Computed values

* SiS2, slab cut parallel to the (010) plane, ~12 Å thick, outermost S replaced by O: DFT (r2SCAN) CBM depth below vacuum 3.74 eV
* ScCuSe2 (space group P2/m), Sb(Se) (next to 2 Cu and 3 Sc), on 1 of 16 sublattice sites: hybrid DFT (HSE06) (remark: doubtful: it includes the strain energy of another functional's geometry) energy of substitution 2.98 eV
* CrBr2 (001) surface (space group P4_2/mnm), film thickness 5.6 Å: DFT (PBEsol) total magnetic moment per atom 1.33 μ_B/atom
* MnAu12Ag3 (space group P4/mmm), Zn(Ag) (site 1 of 2), on 1 of 6 sublattice sites: DFT (r2SCAN) DOS within ~0.4 eV of EF 0.290 states/eV per atom, spin polarisation near the Fermi level -6.97 %, total spin magnetic moment of the cell 9.254 μ_B, highest spin moment of any atom 4.466 μ_B
* BaSrCu2O4 (space group P-1): MACE-MPA-0 (machine-learned potential) G_Hill 37.95 GPa, Hill-averaged Young's modulus 98.91 GPa, maximum zone-centre vibrational frequency of the computational cell 535.9 cm^-1, ΔE_mix vs. Cmcm SrCuO2 and Cmcm BaCuO2 14.10 meV per atom, polycrystalline Poisson's ratio ν (Hill average) 0.303, polycrystalline longitudinal sound velocity 4.978 km s⁻¹
* K2NiF4-type Rb2NiF4, neutral V(Rb), supercell of 28 atoms: N12 calculated largest energy gap near the Fermi level 1.233 eV, calculated energy gap between occupied and unoccupied states 0.000 eV
* AgCl (100) surface (space group P4_2/mnm), film thickness 7.1 Å: HSE12 CBM depth below vacuum 3.73 eV [measured: AgCl (Fm-3m): electron affinity 3 eV]
* CoNi3Pt4 (space group P1): DFT (r2SCAN) volume 13.2 Å³ per atom
* La6ZnIn (100) surface (space group I4/mmm), film thickness 7.9 Å: DFT (PBEsol) specific surface energy 0.79 J m⁻²
* ordered Cd0.2Hg0.8S (010) surface (space group Cm), film thickness 8.3 Å: hybrid DFT (HSE06) average nearest-neighbor distance 2.481 Å, film thickness t from the outermost nuclear positions 6.685 Å, shortest interatomic distance 2.469 Å
* Sc3RuAg2 (space group P4/mmm), neutral V(Ru), supercell of 24 atoms: WC DOS within ~0.4 eV of EF 0.845 states/eV per atom
* Pt2In3 (space group P-3m1), Li(In) (11-fold site), on 1 of 18 sublattice sites: DFT (r2SCAN) (remark: doubtful) energy of substitution -0.32 eV
* tetragonal CsTcO4 (001) surface, film thickness 10.4 Å: DFT (PBEsol) CBM depth below vacuum 3.71 eV
* B2 NpAs (110) surface, film thickness 12.1 Å: DFT (PBEsol) total magnetic moment per atom 1.97 μ_B/atom
* HgIn2PbCl4 (space group C2/m): PET-OMat-S+D3(BJ) (machine-learned potential) B0 19 GPa
* Sc3Ru2Al (space group P4/mmm): DFT (r2SCAN) volume 17.4 Å³ per atom
* Pb2Sn4S3Se3 (10-10) surface (space group P-3m1), film thickness 7.2 Å: r2SCAN+rVV10 IP 4.95 eV
* Rh3Co7 (space group Amm2): GAM total magnetic moment per atom 1.52 μ_B/atom
* gamma-H4NBr (space group P4/nmm), sheet, 2 layers: mBEEF CBM depth below vacuum 2.57 eV
* HfAt4 (space group P-1), vanadium substituting for hafnium, on 1 of 6 sublattice sites: r2SCAN+D3(BJ) total spin magnetic moment of the cell 1 μ_B, highest spin moment of any atom 1.774 μ_B
* Ti3Fe4Ga (110) surface (space group P4/mmm), film thickness 4.1 Å: DFT (r2SCAN) (remark: doubtful) total magnetic moment per atom 0.57 μ_B/atom
* Hf6TiC5N2 (space group Cm), neutral V(Hf) (site 6 of 6), vs. pure elements, 42 atoms/cell: DFT (r2SCAN) E_f 6.50 eV
* Ga5NPAs3 (space group Imm2), (100) surface, 7.6 Å film: WC CBM depth below vacuum 4.52 eV
* BaInAs (100) surface (space group Pnma), film thickness 7.8 Å: r2SCAN+SOC specific surface energy 0.74 J m⁻²